| Compound | Symmetry | Functional | Lowest energy change on exchanging the positions of two dissimilar atoms [eV] |
|---|---|---|---|
| MnZn8 | I4/mmm | r2SCAN meta-GGA | 0.02 |
| HfAsTe | Immm | r2SCAN meta-GGA | 0.96 |
| CoBe3 intermetallic | P4/mmm, no. 123 | r2SCAN meta-GGA | 0.88 |
| AlSb | F-43m | HSE06 hybrid DFT | 2.60 |